DFT results

Calculations on NH2⁺ formation by elimination of neutral BH from gas-phase BH(NH2)⁺ with ωB97M-V//ωB97X-D3(BJ) (remark: not checked against measurements) yield a dissociation energy at 0 K of 9.34 eV. With ωB97M-V//ωB97X-D3(BJ), we obtain for the gas-phase dissociation SiMe2(NHSiMe3)⁻ → SiMe2 + NHSiMe3⁻ (remark: not checked against measurements) a dissociation energy at 0 K of 2.90 eV. Calculations on the gas-phase dissociation Ta(iPr)Cl4⁻ → Ta(iPr)Cl3 + Cl⁻ with ωB97M-V//ωB97X-D3(BJ) (remark: not checked against measurements) yield a dissociation energy at 0 K of 2.47 eV. With ωB97M-V//ωB97X-D3(BJ), we obtain for the gas-phase dissociation MoCl(PMe3)2⁺ → MoCl(PMe3)⁺ + PMe3 (remark: not checked against measurements) a dissociation energy at 0 K of 2.19 eV. With ωB97M-V//ωB97X-D3(BJ), we obtain for the gas-phase dissociation Ti(OEt)⁺ → Ti⁺ + OEt (remark: not checked against measurements; unsure, as CCSD(T) disagrees; a structure keeps a stray imaginary mode) a dissociation energy at 0 K of 4.39 eV. Calculations on the gas-phase dissociation Rh(hfac)(C2H4)⁺ → Rh(hfac)⁺ + C2H4 (hfac: hexafluoroacetylacetonato) with ωB97M-V//ωB97X-D3(BJ) (remark: not checked against measurements) yield a dissociation energy at 0 K of 1.92 eV. Calculations on the gas-phase dissociation Si(NHSiMe3)⁺ → Si⁺ + NHSiMe3 with ωB97M-V//ωB97X-D3(BJ) (remark: not checked against measurements) yield a dissociation energy at 0 K of 6.61 eV. Calculations on the gas-phase dissociation Ga(CH2Ph)Cl2⁺ → Ga(CH2Ph)Cl⁺ + Cl with ωB97M-V//ωB97X-D3(BJ) (remark: not checked against measurements) yield a dissociation energy at 0 K of 2.63 eV. Calculations on the gas-phase dissociation YMe⁺ → Y⁺ + CH3 with ωB97M-V//ωB97X-D3(BJ) (remark: not checked against measurements; a ground state's spin is unsure; spin-contaminated) yield a dissociation energy at 0 K of 2.83 eV. With ωB97M-V//ωB97X-D3(BJ), we obtain for the gas-phase dissociation Hf(NH2)(NMe2)⁺ → Hf(NH2)⁺ + NMe2 (remark: not checked against measurements; spin-contaminated) a dissociation energy at 0 K of 4.01 eV. Calculations on TiHF⁺ formation from gaseous TiHF2⁺ by neutral loss of F with ωB97M-V//ωB97X-D3(BJ) (remark: not checked against measurements) yield a dissociation energy at 0 K of 4.89 eV. Calculations on the gas-phase dissociation NiH(dmap)⁺ → NiH + dmap⁺ (rearranged) (dmap: 1-dimethylamino-2-propoxo) with ωB97M-V//ωB97X-D3(BJ) (remark: not checked against measurements) yield a dissociation energy at 0 K of 0.37 eV. Calculations on the gas-phase dissociation BHBr2⁻ → BBr2 + H⁻ with ωB97M-V//ωB97X-D3(BJ) (remark: not checked against measurements) yield a dissociation energy at 0 K of 4.19 eV. With ωB97M-V//ωB97X-D3(BJ), we obtain for the gas-phase dissociation TaCl(OEt)⁻ → TaCl⁻ + OEt (remark: not checked against measurements; a ground state's spin is unsure; a structure keeps a stray imaginary mode) a dissociation energy at 0 K of 5.06 eV. With ωB97M-V//ωB97X-D3(BJ), we obtain for the gas-phase dissociation Mo(cod)(CO)⁺ → Mo(cod)⁺ + CO (cod: 1,5-cyclooctadiene) (remark: not checked against measurements; far from the other functionals; a ground state's spin is unsure) a dissociation energy at 0 K of 1.72 eV. With ωB97M-V//ωB97X-D3(BJ), we obtain for the Cl⁻ + SnF3 dissociation channel of isolated SnF3Cl⁻ (remark: not checked against measurements) a dissociation energy at 0 K of 2.48 eV.